| formula | symmetry | case | theory | remark | result |
|---|---|---|---|---|---|
| monoclinic HfO2 | P21/c, No. 14 | N_i defect, overall spin moment 1 μB when the defect charge is -2, 0 μB when it is -3 | DFT-r2SCAN | one charge is never the lowest (negative U); the same atoms are lower as another defect; the carrier changes its orbital on the way; such barriers missed their lab check, and real ones can be far lower | classical capture barrier from the configuration-coordinate curves (electron capture at charge -2) 0.08 eV; Marcus capture barrier (electron capture at charge -2) 0.05 eV |
| an extra Mo atom in amorphous Zr2Al2O7 | - | charge +1, mean over cells' lowest sites | DFT-r2SCAN | a learned potential made the glass | Bader charge of Mo 1.33 e; net spin moment 1 μB |
| InSb | - | Ti_i defect | DFT-HSE06 | a lower state may be missing; a charge may not be stable; a further charge may be stable; this method missed its lab check | highest stable charge 2 e |
| wurtzite GaN | P63mc | Ge on N's site, net spin 3 μB at charge +2 and 2 μB at charge +1, in a metastable form at charge +1 | HISS | from an extrapolated curve; such barriers missed their lab check, and real ones can be far lower | classical capture barrier from the configuration-coordinate curves (electron capture at charge +2) 1.91 eV |
| amorphous In-Ga-Zn-O (In:Ga:Zn = 5:1:6) | - | O atom (bonded to 1 In, 1 Ga and 1 Zn; 2.87 Å from the defect) at an O vacancy holding one H (charge -1; as H on metal; the missing O was bonded to 1 In, 1 Ga and 1 Zn; nearest metals Ga at 1.8 Å, Zn at 2.1 Å, In at 2.7 Å, In at 3.0 Å and Zn at 3.0 Å) | DFT-r2SCAN | not checked against measurements; a learned potential made the glass; it may ionize in a larger cell; metals trap two of the electrons, and in HSE06 such forms are almost never as stable as charge +1; includes a lasting rearrangement of the glass; without the cell's charged background, about 0.2 eV higher per unit of positive charge; with the core hole its sign may differ | initial-state O 1s binding-energy shift (relative to its element's mean in the defect-free film) 0.30 eV; initial-state O 1s binding-energy shift (relative to the same atom without the defect) 0.08 eV |
| O vacancy with added F near the interface of amorphous HfO2 on monolayer MoS2 | - | d_int = 1.1 Å (in a-HfO2, from interface #1) | HISS | one site in one model; shallow levels aren't counted | stable charge across the gap of monolayer MoS2 1 e |
| amorphous SiO2 with 4.1 OH per nm² | - | reaction O-H* + Mo(MeCp)(CO)2(NO) → O-Mo(CO)2(NO)* + MeCpH (Mo(MeCp)(CO)2(NO) = dicarbonyl(methylcyclopentadienyl)(nitrosyl)molybdenum), 1.45 nm² cell, gas at 10 Pa | transition-state theory on rev-vdW-DF2//r2SCAN+rVV10 | this method missed its lab check on sticking probabilities; one patch of a glass that a learned potential made; the slab has a lower form | Arrhenius activation energy of the reaction from the adsorbed state (250 °C) 1.80 eV; log10 of the rate constant of the reaction from the adsorbed state in s⁻¹ (250 °C) -3.1; log10 of the reverse rate constant in s⁻¹ (250 °C) 3.7; log10 of the reaction probability per collision (250 °C) -13.4 |
| amorphous ternary oxide containing indium and zinc in a mole ratio of 1 to 2 | - | O atom (bonded to 2 In and 2 Zn; 3.00 Å from the defect) at an O vacancy (charge +2; the missing O was bonded to 3 In and 2 Zn; nearest metals Zn at 2.2 Å, In at 2.4 Å, In at 2.4 Å, Zn at 2.4 Å and In at 2.6 Å) | HSE06 on r2SCAN geometries | such values missed their lab check; a learned potential made the glass | quadrupole coupling C_Q of ¹⁷O 1.80 MHz |
| gas-phase reaction e + SiHI2 → SiI2 + H⁺ + 2e | - | - | B2GP-PLYP-D3(BJ)//ωB97X-D3(BJ) | not checked against measurements | thermochemical threshold energy at 0 K 15.66 eV |
| the aqueous cleavage of the Si-O bond of Si(CH=CH2)(OH)2-OSiH3 (a cluster model of a low-k film or a silane's monolayer) by water | - | 3 further explicit waters, in pure water, associative path | ωB97M-V/SMD//B3LYP-D4 | this method missed its lab check | Gibbs energy barrier at 25 °C (largest rise from the reactants or any minimum reached first) 99.1 kJ/mol; log10 of the Eyring rate per bond in s⁻¹ (25 °C, in pure water) -4.6 |
| SiCl3F* on Si-terminated C54-TiSi2(111) | - | - | rev-vdW-DF2 | this method missed its lab check on binding energies | harmonic free energy of adsorption at 10 Pa (200 °C) 0.84 eV; harmonic free energy of adsorption at 10 Pa (300 °C) 1.08 eV; harmonic free energy of adsorption at 10 Pa (400 °C) 1.31 eV |
| Si(100) 2×1 with both atoms of every dimer bearing one H | - | etch step (*Si)2(*SiH)SiH + H(g) → (*Si)2SiH2 + *SiH (H• breaking the Si-Si dimer bond; doped with As; As in place of a subsurface Si, two bonds from the site), A = 1.18 nm² per surface cell | HSE06-D3(BJ)//r2SCAN+rVV10 | not checked against measurements | reaction energy (from the separated reactants to the product) -1.83 eV; reaction energy (from the separated reactants to the product, at the best site found) -1.87 eV |
| amorphous In-Ga-Zn-O (In:Ga:Zn = 1:1:2) | - | In atom (bonded to 6 O; 2.80 Å from the defect) at interstitial H (charge +1; as a hydroxyl; nearest metals Zn at 2.3 Å, In at 2.6 Å, In at 2.8 Å, Ga at 2.8 Å and Zn at 3.3 Å) | DFT-r2SCAN | such values missed their lab check, which had only other elements; a learned potential made the glass | quadrupole coupling C_Q of ¹¹⁵In 297 MHz; field-gradient asymmetry η 0.73 |
| wurtzite ZnO with Mg on 16.7% of the cation sites | - | (0001) film at +3% biaxial strain, one quasi-random Zn40Mg8O48 cell, uniform polarization reversal through the layered hexagonal structure | DFT-r2SCAN | not checked against measurements | switching barrier 89.5 meV per formula unit; energy of the reversed state relative to the start, with the dopants left in place -0.1 meV per formula unit |
| monoclinic HfO2(001) slab supported on non-crystalline SiO2 | - | interstitial H (charge +1; 4.8 Å into the monoclinic HfO2 from the interface; nearest its centre are H at 0.0 Å, O at 1.0 Å and O at 2.2 Å) in a stack | PBEsol on HSE06 geometries | atoms' shifts narrowly missed their lab check; one small model of the interface | initial-state Hf 4f binding-energy shift caused by the defect (one atom 3.4 Å from the defect's centre) 0.20 eV |
| HfAu | P4/nmm | r2SCAN structure | LAK + Boltzmann transport with a constant mean free path | the same calculation in r2SCAN missed its lab check; a component's sign depends on the scattering that is assumed | ordinary weak-field Hall coefficient at 295 K (negative if electron-like) (field along a) 1.09 ×10⁻¹⁰ m³/C; ordinary weak-field Hall coefficient at 295 K (negative if electron-like) (field along c) 1.52 ×10⁻¹⁰ m³/C; ordinary weak-field Hall coefficient at 295 K (negative if electron-like) (averaged over directions) 1.23 ×10⁻¹⁰ m³/C |